Calculated properties

gas-phase dissociative electron attachment e⁻ + Pt(acac) → Pt + acac⁻, acac: acetylacetonato | r2SCAN-D4//ωB97X-D3(BJ) (remark: not checked against measurements; a ground state's spin is unsure) | thermodynamic threshold energy at 0 K: 0.40 eV
EI fragmentation InCl(AsH3) + e⁻ → [AsH3]⁺ + InCl + 2e⁻ (gas phase) | ωB97M-V//ωB97X-D3(BJ) (remark: not checked against measurements) | thermodynamic threshold energy at 0 K: 9.85 eV
the gas-phase dissociative ionization e⁻ + SbH2(iPr) → SbH2⁺ + iPr + 2 e⁻ | ωB97M-V//ωB97X-D3(BJ) (remark: not checked against measurements) | thermodynamic threshold energy at 0 K: 10.73 eV
gas-phase dissociative ionization e⁻ + GeH3(SMe) → GeH3 + SMe⁺ + 2 e⁻ | ωB97M-V//ωB97X-D3(BJ) (remark: not checked against measurements) | thermodynamic threshold energy at 0 K: 12.31 eV
the gas-phase dissociative electron attachment e⁻ + phenol → C6H5O (SMILES Oc1[c]cccc1) + H⁻ | ωB97M-V//ωB97X-D3(BJ) (remark: not checked against measurements) | thermodynamic threshold energy at 0 K: 4.07 eV
gas-phase dissociative electron attachment e⁻ + SiH2(OiPr) → SiH(OiPr)⁻ + H | r2SCAN-D4//ωB97X-D3(BJ) (remark: not checked against measurements) | thermodynamic threshold energy at 0 K: 1.94 eV
gas-phase ion-pair formation e⁻ + InMe(nPr) → InMe⁻ + nPr⁺ (rearranged) + e⁻ | CCSD(T)//ωB97X-D3(BJ) (remark: not checked against measurements) | thermodynamic threshold energy at 0 K: 8.02 eV
ion-pair production in the gas phase (e + SnH3(NCO) → SnH3⁺ + NCO⁻ + e) | ωB97M-V//ωB97X-D3(BJ) (remark: not checked against measurements) | thermodynamic threshold energy at 0 K: 7.95 eV
e + SnHBr → Br + SnH+ + 2e (dissociative ionization, gas phase) | B2GP-PLYP-D3(BJ)//ωB97X-D3(BJ) (remark: not checked against measurements) | thermodynamic threshold energy at 0 K: 10.60 eV
gas-phase dissociative electron attachment e⁻ + HfPhCl3 → HfPhCl2 + Cl⁻ | PBE0-D3(BJ)//ωB97X-D3(BJ) (remark: not checked against measurements) | thermodynamic threshold energy at 0 K: 1.82 eV
gas-phase dissociative electron attachment e⁻ + SeCl(NHMe) → Se(NHMe)⁻ + Cl | B2GP-PLYP-D3(BJ)//ωB97X-D3(BJ) (remark: not checked against measurements) | thermodynamic threshold energy at 0 K: 1.19 eV
e + C2H5Cl → Cl + C2H5+ + 2e (dissociative ionization, gas phase), parent molecule: chloroethane | CCSD(T)//ωB97X-D3(BJ) | thermodynamic threshold energy at 0 K: 11.64 eV